Calculated properties

| Formula | System | Method | Remark | Isotropic ¹⁷O hyperfine coupling [MHz] | Principal ¹⁷O hyperfine value (smallest in size) [MHz] | Principal ¹⁷O hyperfine value (middle in size) [MHz] | Principal ¹⁷O hyperfine value (largest in size) [MHz] |
|---|---|---|---|---|---|---|---|
| amorphous In-Ga-Zn oxide (In:Ga:Zn = 1:3:2) | O atom (neighbours Ga at 1.90 Å (which has 5 O), Ga at 1.96 Å (5 O), Zn at 2.03 Å (4 O), Zn at 2.12 Å (5 O); 2.67 Å from the defect) at interstitial H (charge 0; as H on metal; nearest metals Zn at 1.6 Å, Ga at 2.5 Å, Zn at 2.8 Å, Ga at 3.0 Å and In at 3.2 Å) | LAK on r2SCAN geometries | a learned potential made the glass; the structure isn't a minimum in HSE06; this form is never the stable one in HSE06 | -35.6 | -19.5 | -19.7 | -67.5 |